tetragonal Al$_3$CuSb$_2$Se$_2$ (P-4m2, #115) | HSE06 hybrid DFT | HSE06 Fermi surface complexity factor for electrons: 0.9 | smallest principal electron effective mass (HSE06): 0.17 m0 | largest principal electron effective mass (HSE06): 0.19 m0 | HSE06 minimum direct CB1–CB2 splitting near the CBM: 0.51 eV | assured electron complexity factor (HSE06): 0.9 | assured m*$_{DOS}$,e (HSE06): 0.16 m0
Bi5Fe2O12 (C2/m) | r²SCAN+U | ΔH$_f$: -1.33 eV atom⁻¹
Ba2BiInSe5 (Cmc21) | HSE06 hybrid DFT | theoretical energy gap: 1.81 eV; vs experiment: band gap = 1.4 eV
orthorhombic BeMoTaB (Amm2, #38) | r2SCAN meta-GGA | modulus of elasticity in shear: 211 GPa | elastic modulus: 499 GPa
(1 0 1)-oriented monoclinic GaPrTe$_2$ surface (P2$_1$/m, #11) | r²SCAN+rVV10 | surface energy per unit area: 0.60 J m-2
Ta4MoAs4 (I4/m) | Ziman's formula (on r²SCAN's electron-phonon coupling, with PBEsol's spin-orbit correction) | d ln ρ$_e$-ph/dT at T = 300 K (r2SCAN, SOC-corrected where applicable): 0.362 % per K
monoclinic MgNa$_2$SiO$_4$ (Pc, #7) | HSE06 hybrid DFT | theoretical smallest direct band-gap energy E$_g$,dir: 5.69 eV | crystallographic density D$_x$: 2.66 g cm⁻³ | ΔE vs. competing phases: -17 meV atom⁻¹
perovskite praseodymium scandium oxide | r²SCAN+rVV10 (remark: 4f moments left out) | net magnetic moment μ: 0.00 μB per atom
hexagonal yttrium sesquioxide (P-3m1, #164) | r2SCAN meta-GGA | bulk elastic modulus: 151 GPa; vs experiment: Y2O3 (Ia-3): bulk modulus = 145 GPa
triclinic KCdGeAs2 (P-1) | r²SCAN+rVV10 | crystallographic density D$_x$: 4.79 g cm⁻³ | ΔE vs. competing phases: -23 meV atom⁻¹ | cohesion energy: 2.88 eV atom⁻¹
trigonal Ti$_2$MnSr$_3$O$_9$ (P-3m1, #164) | r²SCAN+U | ΔH$_f$: -3.16 eV atom⁻¹
tetragonal CaNa$_2$P$_4$O$_{12}$ (P4/nbm, #125) | PBE0 | ΔH$_f$: -2.48 eV atom⁻¹
RbSbBrF3 (P-1) | HSE06+D3 | ΔH$_f$: -2.29 eV atom⁻¹
(1 0 1)-oriented monoclinic AlIn$_2$N$_3$ surface (Cm, #8) | r2SCAN meta-GGA | surface energy per unit area: 1.59 J m-2
orthorhombic monogermane (P2$_1$2$_1$2$_1$, #19) | HSE06+D3 | theoretical smallest direct band-gap energy E$_g$,dir: 7.14 eV | crystallographic density D$_x$: 1.95 g cm⁻³ | ΔE vs. competing phases: 125 meV atom⁻¹
orthorhombic Hg$_2$PbO$_4$ (Pbam, #55) | r2SCAN meta-GGA | ΔH$_f$: -0.59 eV atom⁻¹
rhombohedral Sr$_2$AsCl (R-3m, #166) | HSE06 hybrid DFT | theoretical energy gap: 2.00 eV
cubic SnAg$_7$ (Fm-3m, #225) | r²SCAN+rVV10 | energy width of the hyperbolic regime: 0.00 eV | CIE 1976 a,b chroma: 3 | CIE 1976 lightness (L*): 92 | CIELAB a*: 1 | b* (yellowness/blueness): 3 | smallest principal value of ħω_p: 6.37 eV
monoclinic AgIn2AsTe2 (Cc), temperature: 600, bands: hse06, carriers: electrons, doping: 19 | strained cells' stresses (r²SCAN+rVV10) | longitudinal elastic modulus (AMSET input): 71 GPa
monoclinic GaEr$_2$Te (C2/m, #12), temperature: 300 | Boltzmann equation in r²SCAN | average frequency-normalised phonon linewidth at 300 K (Boltzmann transport, r2SCAN): 2.87 % | ratio of coherence conductivity κ$_c$ to total lattice thermal conductivity κ$_L$ at 300 K (BTE with the r2SCAN functional): 8.83 %
rhombohedral Ni$_2$CdTeO$_6$ (R3, #146) | r²SCAN+U (remark: without LO-TO splitting) | top zone-centre optical mode: 686 cm⁻¹
wollastonite-type calcium metagermanate, gap: HSE06, wavelength: 589, thickness: 500 | r²SCAN with independent particles and HSE06's gap, at long wavelengths | independent-particle refractive index in the long-wavelength limit: 1.69 | independent-particle birefringence Δn in the long-wavelength limit: 0.043
tetragonal ordered MgTe$_{0.75}$Se$_{0.25}$ (P-4m2, #115) | r²SCAN+rVV10 | lattice contribution to the thermal conductivity at 300 K, maximized over direction (Boltzmann equation, r2SCAN functional): 10.79 W/(m K)
hexagonal Hf$_5$Ge$_3$ (P6$_3$/mcm, #193) | r2SCAN meta-GGA | ratio of the two largest principal plasma energies (smaller/larger): 0.66 | flat-surface solar absorptance: 48 % | luminous transmittance in daylight (10 nm film): 21 % | −Re(ε)/Im(ε) at a wavelength of 633 nm: 0.00 | reflectance R at λ = 633 nm: 49 % | absolute reflectance anisotropy between polarizations at 633 nm: 3 points
9R-barium metagermanate, temperature: 300, mass of: O, mass: 1.0 | Boltzmann equation in r²SCAN, with O's mass set to 1 | share of κ$_{lat}$ due to interband phonon tunnelling at 300 K (r2SCAN, Boltzmann equation, mass substitution on one element): 2.40 % | four-phonon scattering fraction for heat-carrying modes at 300 K from the Boltzmann transport equation with r2SCAN and an altered atomic mass for one element: 6.1 % | phonon MFP at 50% κ$_L$ accumulation at 300 K from the r2SCAN BTE with the atomic mass of one element modified: 78.7 nm | lattice thermal conductivity along the a axis at 300 K from the Boltzmann transport equation in r2SCAN with the atomic mass of one element changed: 8.80 W/(m K) | phonon thermal conductivity along the b axis at T = 300 K from r²SCAN Boltzmann transport calculations with the mass of one atomic species modified: 8.80 W/(m K) | c-axis lattice thermal conductivity at 300 K from the Boltzmann transport equation in r2SCAN with the atomic mass of one element altered: 8.77 W/(m K)
monoclinic WMgYNaO$_6$ (P2$_1$, #4) | HSE06 hybrid DFT | theoretical energy gap: 5.08 eV
tetragonal Al$_8$Mn$_4$Sc (I4/mmm, #139) | r2SCAN meta-GGA | maximum magnetic moment on an individual atom: 2.60 μB | μ_0M_s: 0.00 T | abs(P(E$_F$)): 0.00 % | E(lowest non-FM order) − E(FM): -22 meV per magnetic atom
hexagonal Zn$_2$AuCa$_2$P$_3$ (P6$_3$/mmc, #194) | r2SCAN meta-GGA | net magnetic moment μ: 0.00 μB per atom
rhombohedral ordered Mg$_{0.5}$Zn$_{0.5}$Te$_{0.5}$S$_{0.5}$ (R3m, #160) | r²SCAN's bands fitted to HSE06's (with spin-orbit coupling) | HSE06 band gap of the underlying bands, including spin–orbit coupling: 2.12 eV
Li2Ni3F8 (C2/m) | r2SCAN meta-GGA (remark: the magnetic order is undecided) | net magnetic moment μ: 0.46 μB per atom
tetragonal InKTe$_2$ (I4/mcm, #140) | AMSET without the carriers' screening of phonons (r²SCAN's bands fitted to HSE06's, with spin-orbit coupling) | μ$_e$ (AMSET, 600 K): 37 cm²/(V s) | maximum n-type power factor at 600 K (AMSET): 7.9 μW/(cm K²) | thermoelectric power from AMSET for 10¹⁹ electrons/cm³ at 600 K: -273 uV/K | peak dimensionless figure of merit for electron carriers at 600 K with an assumed phonon thermal conductivity κ$_{ph}$: 0.31 | μ$_e$ (AMSET, 600 K, second-best axis): 33 cm²/(V s) | Fröhlich scattering rate for electrons in the pristine material at 600 K: 143.7 per ps
rhombohedral aluminium monosulfide (R-3m, #166) | GW (G0W0 from r²SCAN) | theoretical energy gap: 2.54 eV